Computed values

compound	symmetry	system	method	result
magnesium hafnium vanadium oxide Mg6HfV2O10	P21/m	-	r2SCANh	energy of formation -2.97 eV per atom
Li2SrSiTe2Se2	Fmm2	-	r2SCAN+rVV10	volume 26.0 Å³ per atom
Ba2MgSb2O8	C2/m	-	DFT (r2SCAN)	shear modulus 35 GPa; Young's modulus 95 GPa
BaBi3O4SeBr	P4/nmm	-	DFT (r2SCAN)	density 7.87 g/cm³; energy above competing phases 44 meV/atom; cohesive energy 3.94 eV/atom
Li4CuAl4Si3	P-43m	-	DFT (r2SCAN)	energy of formation -0.14 eV per atom
manganese vanadium chloride MnV5Cl12	P-3m1	-	r2SCAN+U+rVV10	calculated band gap 3.16 eV
(0001) SiS2F12 surface	R-3	-	r2SCAN+rVV10	ionization potential 7.95 eV
TiTa3	R3m	-	DFT (r2SCAN)	calculated band gap 0.00 eV
Li6BeO4	P63mc	-	PBEsol, at 300 K with vibrations	volume at 300 K with vibrations by PBEsol 7.85 Å³ per atom
Li2ZnGeO4	Pmn21	(010) surface	DFT-PBEsol	ionization potential 6.15 eV
Lu-Pt-Sn compound LuPtSn	F-43m	-	DFT (r2SCAN)	mean ε2 of the transitions between bands from 800 to 2500 nm 11.7; mean absorption of a small sphere in water from 700 to 1350 nm 16.1 μm² per μm³; mean absorption of a small sphere in water from 400 to 700 nm 9.7 μm² per μm³
magnesium aluminum oxide Mg5Al6O14	C2/m	temperature: 300	DFT (r2SCAN)	lattice thermal conductivity along c at 300 K by the Boltzmann equation in r2SCAN 11.59 W/(m K)